Calculated properties

crystal  space group  functional  remark  ΔE_f [eV/atom]  measured
HfCr2C2  R-3m  r2SCAN  doubtful: a missing or small moment may come from starting with too little spin, or none  -0.18  -
PtPd3Ge4  Pm  PET-MAD-S 1.6 (machine-learned potential)  -  -0.44  -
Sc3InGa2Al4Sb10  C2  r2SCAN  -  -0.33  -
Ga7P2N2Sb3  R3m  PET-OMat-S (machine-learned potential)  -  0.01  -
Cd2PbS3  P-3m1  PBEsol  -  -0.55  -
Pb2CdSn2S5  R3m  r²SCAN+rVV10  doubtful: it includes the strain energy of another functional's geometry  -0.62  -
MnPd3Au4  Immm  MACE-MPA-0 (machine-learned potential)  -  -0.17  -
Fe2TiO4  Fd-3m  WC  doubtful: it includes the strain energy of another functional's geometry  -1.84  formation enthalpy = -1497.4 kJ/mol (ulvospinel, 298.15 K)